Calculated properties

- Mo3V (Immm): DFT (LDA) near-Fermi-level density of states (DOS, window half-width ≈ 0.2 eV) 0.510 states/eV per atom, Fermi-surface average of vF 6.764 10⁵ m/s